Calculated properties

Crystal	Functional	Remark	Result
Zn0.1875Cd0.8125Se/InP on InP(110)	HSE06 + spin-orbit coupling	-	valence-band offset (first layer minus the second layer) -0.287 eV; computed Eg(first layer) 1.46 eV; computed Eg(second layer) 1.38 eV
Fm-3m NbC(100) on Pnma BeAl2O4(010)	r2SCAN+rVV10 with HSE06 band edges	this method failed a lab check: a barrier's change between two metals on one substrate	n-SBH 3.36 eV; p-SBH 5.04 eV